Calculated properties

We ran r2SCAN+rVV10 on a (11-20)-oriented surface of TiVInC (P6_3mc, #186) (7.6 Å slab) and found that its theoretical band gap is 0.0 eV. When LaYInGa (P4mm, #99) is calculated with optPBE-vdW, the theoretical band gap is 0.0 eV. We ran HSE06 on ordered YTa0.5Nb0.5O4 (C2, #5) and found that its theoretical band gap is 5.3 eV. When a (101) film of EuRu2As2 (around 8 angstroms thick, outermost arsenic swapped out for antimony) is calculated with PBEsol+U, the theoretical band gap is 0.0 eV.